| formula | symmetry | functional | total magnetic moment per atom [μB per atom] |
|---|---|---|---|
| RhNi2Co3 | P-62m | DFT-r2SCAN | 1.3 |
| Ni8Mg | Cmmm | DFT-r2SCAN | 0.6 |